Crystal; Theory; Remark; (2+/1+) CTL above the VBM [eV]; Fermi-level position of the +2/+1 charge-state transition, with the vacuum level as zero [eV]; (1+/0) CTL above the VBM [eV]; Fermi-level position of the +1/0 charge-state transition, with the vacuum level as zero [eV]; (0/1-) CTL above the VBM [eV]; Fermi-level position of the 0/-1 charge-state transition, with the vacuum level as zero [eV]
freestanding monolayer h-BN with Cu substituted at the N site; rev-vdW-DF2; such values missed their lab check; -1.35; -7.32; 0.76; -5.21; 4.17; -1.80